Calculated properties

AM05 gives Os6BSi2 (P-62m) (lattice fixed to that of Fe6BSi2) a density of states N(E) averaged over approximately EF ± 0.2 eV of 0.630 states/eV per atom.
MS2 gives ZnAu2GeS2Se2 (Fmm2) a density of states N(E) averaged over approximately EF ± 0.2 eV of 0.046 states/eV per atom.
r²SCAN+SOC predicts that niobium selenide (Nb2Se3) (P21/m) (ε_biax = +3.6% in the (100) plane, all other strains zero) has a density of states N(E) averaged over approximately EF ± 0.2 eV of 0.514 states/eV per atom.
GGA-PBEsol gives In4Bi intermetallic (P-3m1) a density of states N(E) averaged over approximately EF ± 0.2 eV of 0.421 states/eV per atom.
r²SCAN gives lead ruthenium tantalum oxide (Pb2RuTaO6) (P4/mmm) (biaxially strained by -1% in the (110) plane) a density of states N(E) averaged over approximately EF ± 0.2 eV of 0.216 states/eV per atom, a spin polarization around the Fermi energy of -93.54 %, a maximum site-projected spin moment of 0.770 Bohr magnetons, a ΔE vs. the undeformed cell of 2.595 meV/atom and a mean in-plane stress σ∥ (positive = tensile) of -3.055 GPa.
GGA-PBEsol predicts that strontium palladium silicide (SrPd2Si2) (P4/nmm) has a density of states N(E) averaged over approximately EF ± 0.2 eV of 0.457 states/eV per atom.
SCAN predicts that Fe3PtPd4 intermetallic (Pmmm) has a density of states N(E) averaged over approximately EF ± 0.2 eV of 0.635 states/eV per atom, a spin polarization around the Fermi energy of -57.99 % and a maximum site-projected spin moment of 3.339 Bohr magnetons.
optB86b-vdW gives β-elemental tin (sheared by +2.25% between the [110] and [001] axes) a density of states N(E) averaged over approximately EF ± 0.2 eV of 0.487 states/eV per atom, an average vF of 12.48 10⁵ m/s, a ΔE vs. the undeformed cell of 0.668 meV/atom and a shearing stress (τ) of 0.388 GPa.
rMS-RPBEl gives Ti4Mg2CN (P-3m1) a density of states N(E) averaged over approximately EF ± 0.2 eV of 0.641 states/eV per atom.
GGA-PBEsol predicts that TiMn4Al intermetallic (F-43m) (biaxially strained by -1.5% in the (111) plane) has a density of states N(E) averaged over approximately EF ± 0.2 eV of 1.243 states/eV per atom, a ΔE vs. the undeformed cell of 6.720 meV/atom and a mean in-plane stress σ∥ (positive = tensile) of -5.941 GPa.
MS-B86bl gives Pd5Al (Cmmm) (remark: doubtful: the average over energy may be far from the value at the Fermi level itself, and can even change the other way) a density of states N(E) averaged over approximately EF ± 0.2 eV of 0.873 states/eV per atom.
r²SCAN+rVV10 predicts that titanium zirconium vanadium telluride (TiZrVTe6) (Cm) (lattice fixed to that of HfZrVTe6) has a density of states N(E) averaged over approximately EF ± 0.2 eV of 0.348 states/eV per atom, a spin polarization around the Fermi energy of 39.24 % and a maximum site-projected spin moment of 1.918 Bohr magnetons.
r²SCAN gives ordered Mg0.5Cd0.5Ag (P4/mmm) a density of states N(E) averaged over approximately EF ± 0.2 eV of 0.262 states/eV per atom.
r²SCAN gives MnCoFe2Ni2 intermetallic (P2/m) (lattice fixed to that of MnCoPt2Ni2) a density of states N(E) averaged over approximately EF ± 0.2 eV of 0.692 states/eV per atom, a spin polarization around the Fermi energy of -61.02 % and a maximum site-projected spin moment of 3.743 Bohr magnetons.
LDA gives 1T-niobium(IV) sulfide (P-3m1) a density of states N(E) averaged over approximately EF ± 0.2 eV of 0.610 states/eV per atom and an average vF of 4.426 10⁵ m/s.
r²SCAN gives Ru4CuAl5 (P4/mmm) (+3% uniaxial strain along [100]) a density of states N(E) averaged over approximately EF ± 0.2 eV of 0.553 states/eV per atom, a ΔE vs. the undeformed cell of 7.164 meV/atom and a uniaxial stress (tension positive) of 5.897 GPa.